Calculated properties

We ran LDA on AgAlS2 [R3m] and found that its median optical transition energy is 5.345 eV.

When KFeAlH6 [P312] is calculated with LDA (remark: doubtful: it includes the strain energy of another functional's geometry), the ΔH_f is -0.35 eV atom⁻¹.